According to HSE06 with spin-orbit coupling where it matters, averaged at 300 K, over all directions, In2SnTe (space group I-42d) has an average hole effective mass (HSE06) of 0.49 mₑ. According to HSE06 with spin-orbit coupling where it matters, averaged at 300 K, over all directions, PbSnTe2 (space group R-3m, #166) has an average hole effective mass (HSE06) of 0.04 mₑ. Measurements on Pb0.50Sn0.50Te (alloy) find a hole mass of 0.385 m_e (4.5e+20 carriers per cm³, 77 K, electric susceptibility mass, p-type, infrared reflectivity). At the HSE06 with spin-orbit coupling where it matters, averaged at 300 K, over all directions level, Ag2BeSnS4 (space group I-42m, #121) shows an average hole effective mass (HSE06) of 0.88 mₑ. At the HSE06 with spin-orbit coupling where it matters, averaged at 300 K, over all directions level, TlCuZrSe3 (space group Cmcm, #63) shows an average hole effective mass (HSE06) of 0.48 mₑ. At the HSE06 with spin-orbit coupling where it matters, averaged at 300 K, over all directions level, AgSbS (space group Pnma, #62) shows an average hole effective mass (HSE06) of 0.42 mₑ. At the HSE06 with spin-orbit coupling where it matters, averaged at 300 K, over all directions level, stannite CuZn2GaSe4 (space group I-42m) shows an average hole effective mass (HSE06) of 0.66 mₑ. At the HSE06 with spin-orbit coupling where it matters, averaged at 300 K, over all directions level, CdGaSbTe (space group Pmn21, #31) (carriers: holes) shows an average hole effective mass (HSE06) of 0.28 mₑ. At the HSE06 with spin-orbit coupling where it matters, averaged at 300 K, over all directions level, RhSbSe (space group P213, #198) shows an average hole effective mass (HSE06) of 0.34 mₑ. According to HSE06 with spin-orbit coupling where it matters, averaged at 300 K, over all directions, Al2SiTe (space group I-42d) has an average hole effective mass (HSE06) of 0.50 mₑ. According to HSE06 with spin-orbit coupling where it matters, averaged at 300 K, over all directions, Cu2B2SeS3 (space group C2, #5) has an average hole effective mass (HSE06) of 0.61 mₑ. At the HSE06 with spin-orbit coupling where it matters, averaged at 300 K, over all directions level, CaAl2Si2-type BaMg2As2 (space group P-3m1) shows an average hole effective mass (HSE06) of 0.56 mₑ. At the HSE06 with spin-orbit coupling where it matters, averaged at 300 K, over all directions level, Ag2BeGeSe4 (space group I-4, #82) shows an average hole effective mass (HSE06) of 0.59 mₑ. At the HSE06 with spin-orbit coupling where it matters, averaged at 300 K, over all directions level, IrSbS (space group Pca21, #29) shows an average hole effective mass (HSE06) of 0.77 mₑ. At the HSE06 with spin-orbit coupling where it matters, averaged at 300 K, over all directions level, AgIn3As2Se2 (space group P-4m2, #115) shows an average hole effective mass (HSE06) of 0.61 mₑ. At the HSE06 with spin-orbit coupling where it matters, averaged at 300 K, over all directions level, Mg2Sn2AsP3 (space group C2, #5) shows an average hole effective mass (HSE06) of 0.57 mₑ. At the HSE06 with spin-orbit coupling where it matters, averaged at 300 K, over all directions level, Ag2HgGeTe2Se2 (space group C2, #5) shows an average hole effective mass (HSE06) of 0.39 mₑ. According to HSE06 with spin-orbit coupling where it matters, averaged at 300 K, over all directions, RuSbS (space group P21/c, #14) has an average hole effective mass (HSE06) of 0.67 mₑ. According to HSE06 with spin-orbit coupling where it matters, averaged at 300 K, over all directions, Ag2ZnGeTeS3 (space group Cm, #8) has an average hole effective mass (HSE06) of 0.82 mₑ. At the HSE06 with spin-orbit coupling where it matters, averaged at 300 K, over all directions level, CuInTeS (space group Cc) (carriers: holes) shows an average hole effective mass (HSE06) of 0.60 mₑ. According to HSE06 with spin-orbit coupling where it matters, averaged at 300 K, over all directions, Pb2S5 (space group P1, #1) has an average hole effective mass (HSE06) of 0.56 mₑ. At the HSE06 with spin-orbit coupling where it matters, averaged at 300 K, over all directions level, AgZnInSe3 (space group C2221, #20) (carriers: both) shows an average hole effective mass (HSE06) of 0.67 mₑ. At the HSE06 with spin-orbit coupling where it matters, averaged at 300 K, over all directions level, Ga2SnTe (space group I-42d, #122) shows an average hole effective mass (HSE06) of 0.36 mₑ. According to HSE06 with spin-orbit coupling where it matters, averaged at 300 K, over all directions, LaCuOTe (space group P4/nmm, #129) has an average hole effective mass (HSE06) of 0.48 mₑ. According to HSE06 with spin-orbit coupling where it matters, averaged at 300 K, over all directions, zinc-blende GaP (space group F-43m) has an average hole effective mass (HSE06) of 0.50 mₑ. When it is measured, the hole mass is 0.67 m_e (sphalerite). According to HSE06 with spin-orbit coupling where it matters, averaged at 300 K, over all directions, rock-salt SrTe has an average hole effective mass (HSE06) of 0.52 mₑ. According to HSE06 with spin-orbit coupling where it matters, averaged at 300 K, over all directions, Pb4SnTe5 (space group R-3m, #166) has an average hole effective mass (HSE06) of 0.05 mₑ. According to HSE06 with spin-orbit coupling where it matters, averaged at 300 K, over all directions, Cu2Ga2Te3S (space group C2, #5) has an average hole effective mass (HSE06) of 0.52 mₑ. At the HSE06 with spin-orbit coupling where it matters, averaged at 300 K, over all directions level, BaCu2Te2 (space group Pnma, #62) shows an average hole effective mass (HSE06) of 0.45 mₑ. At the HSE06 with spin-orbit coupling where it matters, averaged at 300 K, over all directions level, Ga2SiS (space group I-42d, #122) shows an average hole effective mass (HSE06) of 0.76 mₑ. At the HSE06 with spin-orbit coupling where it matters, averaged at 300 K, over all directions level, MgSb2Te4 (space group R-3m, #166) shows an average hole effective mass (HSE06) of 0.35 mₑ. According to HSE06 with spin-orbit coupling where it matters, averaged at 300 K, over all directions, ordered GeTe0.875S0.125 (space group R3m, #160) has an average hole effective mass (HSE06) of 0.30 mₑ. At the HSE06 with spin-orbit coupling where it matters, averaged at 300 K, over all directions level, Zn4Te3S (space group Pmm2) shows an average hole effective mass (HSE06) of 0.37 mₑ.